Calculated properties

## K5CuO4 (C2/m)
PBEsol+U+D3(BJ) results
remark: doubtful
hole eff. mass (directional harmonic avg.): 3.260 m₀